DFT results

Q: What does r2SCAN shifted to the HSE06 gap + spin-orbit coupling give for orthorhombic RbBi3S5 (space group Pnma, no. 62)?
A: The long-wavelength refractive index is 3.22, the electronic dielectric constant is 10.4, the n(589 nm) is 4.02, the long-wavelength Δn is 0.191, the birefringence (λ = 589 nm) is 0.494 and the direct absorption onset at α = 1 μm⁻¹ is 1.68 eV.

Q: What does r2SCAN+U give for tetragonal CaNi2O4 (space group I4_1/amd, no. 141)?
A: The Curie point is 29 K, the magnetic transition temperature (MFA) is 43 K, the T_CW is 43 K, the magnon bandwidth is 43 meV, the magnon stiffness constant D is 46 meV Å² and the exchange stiffness parameter is 0.47 pJ/m.

Task: estimate the r2SCAN+rVV10 result for LaY2ScSe6 (space group R3).
Answer: linear pressure coefficient of E_g -9.1 meV/GPa, theoretical derivative of the band gap with respect to ln V 0.56 eV, theoretical direct band gap deformation potential ∂E_g,dir/∂ln V 0.53 eV and hydrostatic bulk modulus 61.8 GPa

Q: What does r2SCAN+rVV10 give for monoclinic BaGeP (space group P2_1/m, no. 11)?
A: The Re(ε) at 633 nm is 6.1 and the imaginary part of the dielectric function at 633 nm is 6.4.

Q: What does r2SCAN+rVV10 give for tetragonal Rb3AgI2 (space group I4/mmm, no. 139)?
A: The DOS effective mass m_d* of the conduction band is 2.2 mₑ, the electron effective density of states (Nc) at 300 K is 8e+19 per cm³, the energy distance from the lowest conduction band to the next is 0.93 eV, the effective mass (holes) is 3.7 mₑ, the hole density-of-states effective mass is 11 mₑ and the effective density of states at the valence band edge at 300 K is 9e+20 per cm³.

Task: estimate the r2SCAN result for tetragonal La2Ni3RhSb4 (space group P-4m2, no. 115).
Answer: Ni–Sb nearest-neighbor distance 2.52 Å, Rh–Sb nearest-neighbor distance 2.62 Å and La–Ni nearest-neighbor distance 3.33 Å

Task: estimate the r2SCAN result for BaCmF5 (space group C2/c).
Answer: number of 2p electrons per fluorine atom in filled states 5.6 and band center ε_2p − E_VBM of occupied F states -3.32 eV

Q: What does r2SCAN give for orthorhombic Hf2Co2Cu (space group Immm, no. 71)?
A: The average Bader charge of Hf is 1.46 e, the average Bader charge of Co is -1.16 e and the average Bader charge of Cu is -0.58 e.